Calculated properties

compound & case & theory & remark & ⁸⁷Sr quadrupole coupling e²Qq/h [MHz] & quadrupolar asymmetry parameter η$_Q$ \\
\hline
antiferrodistortive SrTiO$_3$ & Pd atom occupying a Ti lattice site, charge -1, spin 1/2, about C1 symmetry, nucleus: Sr with 12 O at 2.56 to 2.90 Å, 3.39 Å from the atom with the most spin & HSE06 & some of the distortion may be the host's own; the sign means little, as η is near 1 & -12.7 & 0.95 \\